compound, symmetry, case, functional, remark, result
nickeline (NiAs), P63/mmc, +1.5% uniaxial strain along [11-20], LDA, -, density of states N(E) averaged over approximately E_F ± 0.2 eV 0.578 states/eV per atom; E_strain 0.979 meV atom⁻¹; uniaxial stress σ (positive in tension) 1.629 GPa
MoNb, "Cmmm, No. 65", +3% biaxial strain in the (100) plane, LDA, -, density of states N(E) averaged over approximately E_F ± 0.2 eV 0.663 states/eV per atom; average electron speed at the Fermi level 7.227 10⁵ m/s; E_strain 36.91 meV atom⁻¹; average in-plane stress (σ_xx + σ_yy)/2 (tensile > 0) 12.03 GPa
nickel mononitride, "F-43m, No. 216", -, GGA-PBEsol, -, density of states N(E) averaged over approximately E_F ± 0.2 eV 0.884 states/eV per atom; average electron speed at the Fermi level 4.951 10⁵ m/s; G_Hill 29.79 GPa; Hill-averaged Young's modulus 85.80 GPa; single-crystal elastic constant C11 256.9 GPa; single-crystal elastic constant C12 229.2 GPa
AsFe2Ga, "P2_1, No. 4", -1% biaxial strain in the (001) plane, LDA, -, density of states N(E) averaged over approximately E_F ± 0.2 eV 1.089 states/eV per atom; E_strain 2.416 meV atom⁻¹; average in-plane stress (σ_xx + σ_yy)/2 (tensile > 0) -3.307 GPa
Fe3Ti, "P4/mmm, No. 123", -, LAK, doubtful, density of states N(E) averaged over approximately E_F ± 0.2 eV 0.530 states/eV per atom; average electron speed at the Fermi level 3.870 10⁵ m/s; spin polarisation near the Fermi level -45.18 %; highest spin magnetic moment among all atomic sites 2.737 μB
HfSnTe4, -, freestanding sheet, PBEsol+SOC, doubtful, density of states N(E) averaged over approximately E_F ± 0.2 eV 0.330 states/eV per atom
B3SbP4, P-4m2, -, GFN1-xTB (tight binding), -, density of states N(E) averaged over approximately E_F ± 0.2 eV 0.212 states/eV per atom
TaAg3, Pm-3m, -, GGA-PBEsol, -, density of states N(E) averaged over approximately E_F ± 0.2 eV 1.786 states/eV per atom; average electron speed at the Fermi level 2.212 10⁵ m/s; single-crystal elastic constant C11 145.6 GPa; single-crystal elastic constant C12 145.7 GPa; single-crystal elastic constant C44 52.63 GPa
Hf3NiSi4, "Pm, No. 6", -, PW91+SOC, -, density of states N(E) averaged over approximately E_F ± 0.2 eV 0.463 states/eV per atom
Na3Sb, Pmm2, +2.4% uniaxial strain along [010], GGA-PBEsol, doubtful, density of states N(E) averaged over approximately E_F ± 0.2 eV 0.223 states/eV per atom; average electron speed at the Fermi level 6.585 10⁵ m/s
Ta3W2Ru5, P2/m, -1% biaxial strain in the (001) plane, GGA-PBEsol, -, density of states N(E) averaged over approximately E_F ± 0.2 eV 0.641 states/eV per atom
Ge2Si2Ti3Zr, "Pmmm, No. 47", -, rSCAN, -, density of states N(E) averaged over approximately E_F ± 0.2 eV 0.523 states/eV per atom